Simulation summary

HSE06 band edges on the r2SCAN+rVV10 line-up run on hexagonal wurtzite Al₀.₆₇Sc₀.₃₃N(0001) slab between the Ti-terminated (111) surfaces of two TiN electrodes shorted together, 8 cation planes thick, ordered alloy with zigzag chains of the rarer cation, rock-salt TiN strained to fit the film, single domain, with Al in place of the metal of the electrode's first plane at its top interface, polarized away from the top interface (remark: this method missed its lab check; the electrode is strained by up to 5.6%; an interface reacted) finished: electron Schottky barrier height with polarization pointing away from the interface = 0.92 eV, φBn at the interface where P points from the film into the electrode = 2.05 eV, hole SBH at the interface on the tail side of the polarization vector = 3.29 eV, hole barrier height for polarization directed toward the interface = 2.15 eV